DFT results

| Formula | Space group | System | Theory | Remark | Defect formation energy [eV] |
|---|---|---|---|---|---|
| Y₃PtAu₂In₃ | P31m | neutral antisite yttrium on the indium sublattice, 27-site supercell, all Δμ = 0 relative to the elemental phases | SCAN+rVV10 | doubtful: it includes the strain energy of another functional's geometry | 0.27 |
| BeZnS2 | Pna21 | neutral Be vacancy, 32-atom cell, from the pure elements | r2SCAN+D3(BJ) | - | 5.15 |
| LaYMn₄Si₄ | P4/mmm | neutral antisite manganese on the silicon sublattice (5-fold site), 30-site supercell, all Δμ = 0 relative to the elemental phases | SevenNet-l3i5 (machine-learned potential) | - | 1.69 |
| MoPt5 | P-62m | neutral Pt vacancy (next to 3 Mo and 9 Pt), 36-atom cell, Pt-rich | r2SCAN | - | 1.28 |